Computed values

DFT (r2SCAN) predicts that an In atom (neighbours O at 2.06, 2.07, 2.13, 2.20 and 2.40 Å; nearest metal Ga at 3.14 Å; 5.38 Å from the defect) at an O vacancy holding one H (charge 0; as H on metal; the missing O was bonded to 1 In, 1 Ga and 2 Zn; nearest metals Ga at 1.9 Å, Zn at 2.0 Å, In at 2.2 Å, Zn at 2.7 Å and Ga at 3.5 Å) in amorphous InGaZnO4 of low density (5.53 g/cm³) (remark: not checked against measurements; a learned potential made the glass; it may ionize in a larger cell; this method's Ga and In couplings were 30 to 70% too small in two measured radicals; the isotropic part lacks core polarization; this form is never the stable one in HSE06) has an isotropic ¹¹⁵In hyperfine coupling of 188 MHz, a principal ¹¹⁵In hyperfine value (smallest in size) of 186 MHz, a principal ¹¹⁵In hyperfine value (middle in size) of 186 MHz and a principal ¹¹⁵In hyperfine value (largest in size) of 191 MHz.